Calculated properties

Calculations on the (010) surface of TiSiGe (Fdd2) (10.8 Å film) with DFT (r2SCAN) yield a surface energy per unit area of 1.84 J/m². Calculations on Ge substituting for Al (next to 2 Ir and 6 Rh) in IrRh5Al6 (C2/m) (1 in 18) with DFT (PBEsol) yield a substitution energy of 1.75 eV. Calculations on ScHCl (R3̄m, #166) with rVV10 yield a D(E) averaged from about 0.4 eV below to about 0.4 eV above EF of 0.280 states/eV per atom. With HSEsol, we obtain for the (11-20) surface of K4BeP2 (R-3m) (13.8 Å film) a calculated band-gap energy of 1.05 eV. Calculations on CsRb3Au4O4 (Imm2) with hybrid DFT (HSE06) yield an avg. distance from Cs to its 4 NNs of 3.005 Å. With AM05, we obtain for a (112̄0)-oriented surface of LaNiSi₂ (R3̄m, #166) (slab thickness = 5.9 Å) an electron work function of 3.32 eV. Calculations on the point defect I_Se in V₂Se (P4/nmm, #129) (substituted fraction x = 1/8) with HSE06+D3(BJ) (remark: doubtful: it includes the strain energy of another functional's geometry) yield a substitution energy of 1.70 eV. Calculations on Rb₂Co₂NiS₄ (Fmmm, #69) with r2SCAN+rVV10 yield a formation enthalpy of -0.88 eV/atom. Calculations on Ca₂RhAl₃ (P6₃/mmc, #194) with HSE12s yield a D(E) averaged from about 0.4 eV below to about 0.4 eV above EF of 0.419 states/eV per atom. With DFT (r2SCAN), we obtain for Li₂US₃ (C2/m, #12) a largest atomic spin magnetic moment of 2.073 μB. With DFT (r2SCAN), we obtain for the point defect Nb_In× in Nb₄InSiC₂ (P6̄m2, #187) (32 atoms per supercell) an average outward displacement of the defect's nearest neighbors of -0.006 Å and a largest host-atom relaxation distance of 0.019 Å. Calculations on Ca₃HfZr₂N₆ (C2/m, #12) with DFT (PBEsol) (remark: without LO-TO splitting) yield a top zone-centre optical mode of 609 cm-1. Calculations on the point defect Ga_B in LaNi₄B (P6/mmm, #191) (substituted fraction x = 1/6) with DFT (PBEsol) yield a substitution energy of 1.18 eV. With DFT (r2SCAN), we obtain for a (001)-oriented surface of KTlCdSnTe₄ (I222, #23) (slab thickness = 12.7 Å) an EA of 4.22 eV. Calculations on a (100)-oriented surface of InGa₄AsSb₄ (Imm2, #44) (slab thickness = 8.7 Å) with BEEF-vdW yield an ionization potential of 4.86 eV. With hybrid DFT (HSE06), we obtain for the point defect Cd_Al (site 2 of 2) in Sc₂GaAl₂N₅ (R3m, #160) (substituted fraction x = 1/8) (remark: doubtful: it includes the strain energy of another functional's geometry) a substitution energy of 6.62 eV. With LDA (VWN), we obtain for Cl substituting for Se (site 1 of 3) in HgZn3Se4 (Pmn21) (1 in 16) a calculated largest Eg near the Fermi energy of 0.340 eV and a calculated HOMO-LUMO energy gap ΔEHL of 0.000 eV. With DFT (r2SCAN), we obtain for the point defect V_Ga× (site 2 of 2) in Ga₂Al₂BAs₅ (R3m, #160) (40 atoms per supercell) an average outward displacement of the defect's nearest neighbors of -0.151 Å and a largest host-atom relaxation distance of 0.250 Å. With SevenNet-0 (machine-learned potential), we obtain for the (100) surface of RbKBi2O4 (C2) (9.8 Å film) a surface energy per unit area of 0.38 J/m². With DFT (LDA), we obtain for RhPt2Cu2Ni3 (C2/m) a calculated band-gap energy of 0.00 eV. Calculations on a (010)-oriented surface of SrY₂Ni₄Ga₂ (C2/m, #12) (slab thickness = 6.1 Å) with DFT (PBEsol) yield an electron work function of 3.40 eV. With HISS+SOC, we obtain for the (110) surface of Cs2RbScF6 (Fm-3m) (9.9 Å film) a calculated direct gap Eg,dir of 8.077 eV. With LAK, we obtain for YFe₂GeP (I4mm, #107) a D(E) averaged from about 0.4 eV below to about 0.4 eV above EF of 0.584 states/eV per atom. Calculations on Mg substituting for Na in NaLa2RuO6 (P21/c) (1 in 4) with hybrid DFT (HSE06) (remark: not the ground state) yield a calculated HOMO-LUMO energy gap ΔEHL of 1.422 eV, a total spin moment ms of the cell of 11 μB and a largest atomic spin magnetic moment of 1.811 μB.